## CsHBr2 (I4/mcm)
r²SCAN results
E$_{f}$: -1.3 eV/atom